DFT results

Crystal & Case & Method & Remark & ΔZPE of sublimation [kJ mol⁻¹] \\
\hline
sublimation 1/2 Al2(C17H32N3)2(OMe)2(Me)2(s) → AlC19H38N3O(g) (C17H32N3 has SMILES CCN(CC)C(=NC1CCCCC1)[N-]C1CCCCC1) & C2/c molecular crystal with 2 formula units in the primitive unit cell & rev-vdW-DF2 & this method missed its lab check on differences between like compounds & -5.5 \\
Lu(iPr-guan)3 crystal & molecular crystal, space group P-1, Z = 2 in the primitive cell, hypothetical structure based on the Er analogue & rev-vdW-DF2 & this method missed its lab check on differences between like compounds & -4.2 \\
sublimation 1/3 Al3(C6H18PSi2)3H6(s) → AlC6H20PSi2(g) (C6H18PSi2 has SMILES C[Si](C)(C)[P-][Si](C)(C)C) & molecular crystal, space group P63 & rev-vdW-DF2 & this method missed its lab check on differences between like compounds & -6.7 \\
solid Sc(C5HMe4)3 (C5HMe4 has SMILES Cc1c(C)c(C)[cH-]c1C) & molecular crystal, space group R-3, 2 formula units per primitive cell, hypothetical packing copied from the Lu analogue & rev-vdW-DF2 & this method missed its lab check on differences between like compounds & -4.7 \\